First-principles data

compound & system & method & DOS within ~0.2 eV of E$_{F}$ [states/eV per atom] \\
\hline
barium palladium arsenide (BaPdAs) & slab cut parallel to the (11$\bar{2}$0) plane, ≈9-Å-thick layer & HSE06 & 0.363 \\